Computed values

With r²SCAN+rVV10, we obtain for tetragonal TlInSe$_{2}$(110) on hexagonal MoSe$_{2}$(0001) a work of separation (WoS) of 0.264 J/m², a d$_{min}$ (film–substrate) of 3.55 angstrom and an interface dipole potential of -0.182 eV.

Calculations on cubic Cu(111) on orthorhombic MgSiN$_{2}$(100) with r²SCAN+rVV10 (remark: this method failed a lab check: work of separation) yield a work of separation (WoS) of 1.82 J/m².

Calculations on rhombohedral RbTmS$_{2}$(0001) on hexagonal MoTe$_{2}$(0001) with r²SCAN+rVV10 yield a work of separation (WoS) of 0.217 J/m², a d$_{min}$ (film–substrate) of 3.74 angstrom and an interface dipole potential of -2.16 eV.

With r²SCAN+rVV10, we obtain for orthorhombic PtGe$_{2}$(110) on cubic TiC(100) a work of separation (WoS) of 1.53 J/m², a d$_{min}$ (film–substrate) of 1.86 angstrom and a work function difference (PtGe$_{2}$ minus TiC) of -0.185 eV.

With r²SCAN+rVV10, we obtain for monoclinic Ag$_{2}$ZnSiS$_{4}$(010) on tetragonal CuInS$_{2}$(101) a work of separation (WoS) of 0.573 J/m², a d$_{min}$ (film–substrate) of 2.30 angstrom and an interface dipole potential of -0.373 eV.

With r²SCAN+rVV10, we obtain for Fm-3m Al(100) on P63/mcm Y5Ge3(0001), fit 2 a work of separation (WoS) of 2.56 J/m², a d$_{min}$ (film–substrate) of 2.54 angstrom and a work function difference (Al minus Y$_{5}$Ge$_{3}$) of 2.03 eV.

Calculations on orthorhombic Cu$_{3}$Ge(001) on InSe(0001) (P$\bar{6}$m2) with r²SCAN+rVV10 (remark: this method failed a lab check: work of separation) yield a work of separation (WoS) of 0.483 J/m².

Calculations on cubic Co$_{2}$MnSn(100) on cubic TiN(100) with r²SCAN+rVV10 yield a work of separation (WoS) of 4.49 J/m², a d$_{min}$ (film–substrate) of 1.88 angstrom and a work function difference (Co$_{2}$MnSn minus TiN) of 1.49 eV.

With r²SCAN+rVV10, we obtain for tetragonal AlInP$_{2}$(100) [zincblende (110)] on cubic GaAs(110) a work of separation (WoS) of 1.97 J/m², a d$_{min}$ (film–substrate) of 2.36 angstrom and an interface dipole potential of 0.0432 eV.

With r²SCAN+rVV10, we obtain for hexagonal Ti$_{2}$AlC(0001) on hexagonal Ti$_{2}$GaC(0001) a work of separation (WoS) of 4.97 J/m², a d$_{min}$ (film–substrate) of 2.80 angstrom and a work function difference (Ti$_{2}$AlC minus Ti$_{2}$GaC) of 0.267 eV.

Calculations on F-43m ZnS(100) on Fm-3m CaO(100) with r²SCAN+rVV10 yield a work of separation (WoS) of 0.911 J/m², a d$_{min}$ (film–substrate) of 1.96 angstrom and an interface dipole potential of 2.26 eV.

Calculations on cubic Pt(100) on tetragonal CaHI(001) with r²SCAN+rVV10 (remark: this method failed a lab check: work of separation) yield a work of separation (WoS) of 0.759 J/m².

Calculations on hexagonal La(0001) on monoclinic Cu$_{2}$SiSe$_{3}$(010) with r²SCAN+rVV10 (remark: this method failed a lab check: work of separation) yield a work of separation (WoS) of 2.55 J/m².

Calculations on monoclinic ScAl$_{3}$N$_{4}$(010) [wurtzite (11-20)] on tetragonal CuInS$_{2}$(103) with r²SCAN+rVV10 yield a work of separation (WoS) of 1.16 J/m², a d$_{min}$ (film–substrate) of 1.80 angstrom and an interface dipole potential of -1.60 eV.

With r²SCAN+rVV10, we obtain for a stack of two Nb$_{3}$IrS$_{8}$ monolayers (remark: this method failed a lab check: work of separation) a reversible work of separation per unit interface area of 0.353 J/m².

Calculations on Fdd2 Sr3As4(010) on F-43m AlAs(110) with r²SCAN+rVV10 yield a work of separation (WoS) of 0.956 J/m², a d$_{min}$ (film–substrate) of 2.50 angstrom and an interface dipole potential of -1.24 eV.

With r²SCAN+rVV10, we obtain for the fluorite-structured PbF$_{2}$(111)–Co(0001) interface (remark: this method failed a lab check: a work of adhesion's change between two substrates) an interfacial cleavage energy of 0.780 J/m², a work of adhesion W$_{ad}$ (at most 2γ_metal) of 0.780 J/m² and a contact angle θ of 134 deg.

Calculations on tetragonal Ba$_{3}$TiS$_{5}$(001) on rhombohedral CuGaO$_{2}$(01$\bar{1}$2) with r²SCAN+rVV10 yield a work of separation (WoS) of 0.878 J/m², a d$_{min}$ (film–substrate) of 2.31 angstrom and an interface dipole potential of -0.621 eV.

With r²SCAN+rVV10, we obtain for tetragonal MgF$_{2}$(100) on cubic BN(110) a work of separation (WoS) of 0.711 J/m², a d$_{min}$ (film–substrate) of 1.51 angstrom and an interface dipole potential of -2.09 eV.

With r²SCAN+rVV10, we obtain for orthorhombic LiC(101) on cubic Li$_{2}$S(110) a work of separation (WoS) of 0.494 J/m², a d$_{min}$ (film–substrate) of 2.31 angstrom and an interface dipole potential of -1.26 eV.

With r²SCAN+rVV10, we obtain for a stack of two Ti$_{2}$AsTe$_{2}$ monolayers (remark: this method failed a lab check: work of separation) a reversible work of separation per unit interface area of 0.367 J/m².

With r²SCAN+rVV10, we obtain for tetragonal TiAl$_{3}$(001) on tetragonal CuGaS$_{2}$(110) (remark: this method failed a lab check: work of separation) a work of separation (WoS) of 1.89 J/m².

With r²SCAN+rVV10, we obtain for P3121 AlPO4(0001) on P63/mmc MgMoN2(0001) a work of separation (WoS) of 3.47 J/m², a d$_{min}$ (film–substrate) of 1.87 angstrom and an interface dipole potential of 2.00 eV.

Calculations on hexagonal Ru(10$\bar{1}$0) on monoclinic Sr$_{2}$Ru$_{3}$O$_{10}$(100) with r²SCAN+rVV10 yield a work of separation (WoS) of 2.22 J/m², a d$_{min}$ (film–substrate) of 1.80 angstrom and a work function difference (Ru minus Sr$_{2}$Ru$_{3}$O$_{10}$) of 0.747 eV.